RPBE//rev-vdW-DF2 run on the reaction HfCpCl3* → Hf(cyclo[CCHCHCHCH])Cl3* + H* on Hf/N-terminated HfN(100) (remark: this method puts whole depositions too far uphill) finished: ΔE_rxn (species adsorbed separately) = -0.53 eV
DFT (r2SCAN) run on bare rutile-type TiO2(110), recoil ejection of O from the surface, primary knock-on atom O in the topmost position, 2 O–Ti bonds to the slab, directed along the normal toward vacuum, 1.15 nm² cell, 0 K (remark: not checked against measurements) finished: E_removal (neutral O to infinite separation, unrelaxed) = 8.17 eV
ωB97X-D3(BJ) run on MoCl4···GeH3Cl product complex formed by gas-phase abstraction from MoCl5 by GeH3, triplet state finished: ΔS(298 K, 1 bar) relative to separated reactants = -143.1 J/(mol K), sum of Hirshfeld charges on the atoms of the first reactant = -0.24 e, excess of spin-up over spin-down electrons on the first reactant's atoms = 1.99
r2SCAN ΔSCF on HSE06 geometries run on GeO2 layer on the (001) surface of germanium, O atom (bonded to 1 H at 1.01 Å and 2 Ge at 1.89 to 1.98 Å; bonded to the added H; 0.6 Å into the amorphous GeO2 from the interface) at interstitial H (charge +1; 1.0 Å into the amorphous GeO2 from the interface) in a stack (remark: atoms' shifts narrowly missed their lab check; one small model of the interface) finished: XPS binding-energy shift of O 1s from the same atom's defect-free value = 2.27 eV
DFT (PBEsol) run on Al-substituted Zn0.67Mg0.33O in the rocksalt structure (cation-site occupancy: 12.5% Al, 6.25% compensating vacancies), zero pressure, one Zn23Mg16Al6O48 SQS (remark: not checked against measurements) finished: a = 4.212 Å
PBE0-D3(BJ) on r2SCAN+rVV10 geometries run on Ta3N5 (amorphous), reaction Ta-N + CH3OH → Ta-OCH3 + H-N of one molecule with one Ta-N bond, for one 2.11 Å bond chosen for a low-energy transition state, attacked Ta bonded to 6 N, leaving N bonded to 4 Ta at 95°, 119° and 148° to that bond (remark: a learned potential made the glass) finished: calculated E_LUMO − E_HOMO at Γ for the starting cell without the molecule = 3.08 eV, calculated Γ-point electronic gap of the cell in the initial state (molecule in place, not yet reacted) = 2.68 eV
B3LYP-D4/C-PCM run on second intermediate in the aqueous oxidation of the Si-Ge bond of SiH(OH)2-GeH3 (a cluster model of SiGe) by H2O2 with HCl, 3 further explicit waters, etchant at 1 mol/L, its parts already together, multistep oxidation; at this point: adduct finished: length of the Si–Ge bond to the leaving group = 2.401 Å
HSE06 ΔSCF on r2SCAN+rVV10 geometries run on hydroxylated (0001) surface of hexagonal La2O3 with 10.0 OH groups per nm², surface O atom (bonded to H and 2 La, and to Si of the adsorbate; donating an H bond to Cl; 0.3 Å above the adsorbate-free surface's top heavy atom; one of 2 alike) beside reacted SiH2Cl2 (split into SiH2 (on O) and 2 × Cl (on La)), adsorption density 0.83 nm⁻² (remark: its lab check passed, but had no case like this; one of several forms of this termination; the surface is metastable, as it has a lower form; the substrate's O line converged slowly; other products may be lower; a little less sure, as it converged slowly) finished: O 1s binding energy shift relative to the substrate peak = 4.52 eV
r2SCAN+rVV10//rev-vdW-DF2 run on OH on Ir(111) with 6.8 preadsorbed CN per nm², 1.03 nm² surface supercell (remark: the same calculation in rev-vdW-DF2 missed its lab check on clean surfaces; the layer rearranges into a higher form than its reference, and a lower one may exist; the search may have missed a lower arrangement of the layer) finished: E_f (vs. H2O(g), H2(g)) = 0.43 eV, adsorption energy relative to that on the clean surface (positive = destabilized) = 0.34 eV
RPBE on r2SCAN geometries run on tantalum heminitride (No. 162), vacancy-assisted Rh migration, substitutional on the Ta site, paired with a Ta vacancy, chemical potentials limited by the elemental phases or spontaneous vacancy formation, competing compounds neglected (remark: the same calculation in r2SCAN missed its lab check; diffusion in real samples may be far faster) finished: Ta-rich activation energy for diffusion via equilibrium vacancies = 4.95 eV, N-rich activation energy for diffusion via equilibrium vacancies = 3.78 eV
RPBE//rev-vdW-DF2 run on reaction (EtCp)* → cyclo[C(CHCH3)CHCHCHCH]* + H* on Al-terminated NiAl(100) finished: transition-state energy relative to the adsorbed reactant = 0.93 eV
rev-vdW-DF2 run on the reaction CH3CH(CH3)OH* → CH3CH(CH2)OH* + H* on Mo(110) precovered with 2.3 acac per nm², 1.75 nm² cell, acac: acetylacetonate (remark: the layer has a lower arrangement that the search missed) finished: length of the breaking C-H bond in the transition state = 1.48 Å, magnitude of the imaginary frequency at the transition state in the rigid-slab approximation = 1082 1/cm, net Bader charge on the adsorbate in the activated complex = -0.40 e, ZPE difference between transition state and initial state = -0.18 eV
harmonic transition-state theory on r2SCAN+rVV10//rev-vdW-DF2 run on reaction NH* → H* + N* on Al/Cu-terminated θ-CuAl2(101) (remark: the same calculation in rev-vdW-DF2 missed its lab check on barriers) finished: 200 °C forward rate constant, log10(k/s⁻¹) = -0.3, 300 °C forward rate constant, log10(k/s⁻¹) = 2.1, 400 °C forward rate constant, log10(k/s⁻¹) = 3.8
DFT (r2SCAN) run on amorphous ternary oxide containing indium and gallium in a mole ratio of 3 to 1, In atom (with a share of the trapped electrons; neighbours O at 2.09, 2.15, 2.16 and 2.27 Å; nearest metal In at 2.87 Å; 1.8 Å from the defect) at an O vacancy (charge 0; the missing O was bonded to 3 In and 1 Ga; nearest metals In at 1.8 Å, In at 2.0 Å, Ga at 2.1 Å, In at 2.7 Å and Ga at 3.7 Å) (remark: not checked against measurements; a learned potential made the glass; it may ionize in a larger cell; with the core hole its sign may differ) finished: initial-state ΔBE(In 1s) vs. the In mean in the defect-free film = 0.20 eV, initial-state In 1s core-level shift (CLS) from the same atom's binding energy in the pristine structure = 0.23 eV
DD-PBE0 on HSE06 geometries run on monoclinic ZrO2 (P21/c), Ga on Zr's site, charge 0, spin 1/2, about C1 symmetry, nucleus: O with 1 Ga at 2.16 Å and 2 Zr at 2.28 to 2.29 Å, with the most spin (remark: a lower, rearranged state exists) finished: ¹⁷O isotropic hyperfine coupling constant = -44.5 MHz, uniaxial hyperfine constant b of the oxygen-17 nucleus (A∥ = a + 2b) = -127 MHz, quadrupolar coupling constant χ of oxygen-17 = -14.3 MHz, integrated spin magnetization in the atom's Voronoi volume = 0.873 electrons
DFT (r2SCAN) run on amorphous ternary oxide containing gallium and zinc in a mole ratio of 1 to 5, O atom (bonded to 4 Zn; 3.69 Å from the defect) at an O vacancy (charge 0; the missing O was bonded to 1 Ga and 2 Zn; nearest metals Zn at 1.6 Å, Zn at 1.6 Å, Ga at 1.6 Å, Zn at 3.2 Å and Zn at 3.4 Å) (remark: not checked against measurements; a learned potential made the glass; with the core hole its sign may differ) finished: initial-state ΔBE(O 1s) vs. the O mean in the defect-free film = 0.26 eV, initial-state O 1s core-level shift (CLS) from the same atom's binding energy in the pristine structure = -0.08 eV